A pair made of substitutional F on the N site and interstitial H in wurtzite gallium nitride (total magnetic moment 0 μB for q = +3 and 1 μB for q = +2) was studied in HISS (remark: one charge is never the lowest (negative U); the pair isn't bound at some charges; one vibration describes it poorly; such values missed their lab check), where its Huang–Rhys factor in charge state +3, starting from the geometry of charge state +2 equals 43, its effective phonon frequency ħΩ for charge state +3 in the +3/+2 configuration coordinate diagram equals 30 meV, its effective phonon frequency ħΩ for charge state +2 in the +3/+2 configuration coordinate diagram equals 30 meV and its PL band width W(0 K) for hole capture by the +2 state equals 0.50 eV.
Within HISS, a pair made of substitutional Mg on the Ga site and the Ga vacancy in monoclinic gallium oxide (Ga sites with 4 O ligands, mean bond length 1.84 Å, and 4 O ligands, mean bond length 1.84 Å, net spin moment 1 μB when the charge is +1 and 2 μB when it is 0, metastable geometry at charge 0) (remark: the same atoms are lower as another defect; one charge is never the lowest (negative U); the pair isn't bound at some charges; one vibration describes it poorly; from an extrapolated curve; such values missed their lab check) is found to have a Huang–Rhys factor in charge state 0, starting from the geometry of charge state +1 of 150.